Formula & Functional & Adatom–V bond length (shortest) at the lowest-barrier diffusion transition state [Å] & Height above the topmost atom of the clean surface at the saddle point of the lowest-barrier hop [Å] & q$_{Bader}$ at the saddle point of the easiest hop [e] & Magnitude of the adatom's Hirshfeld spin moment at the transition state of the lowest-barrier hop [Bohr magnetons] \\
\hline
a single Ru adatom on V(110) & PBEsol & 2.20 & 1.66 & -0.80 & 0.00 \\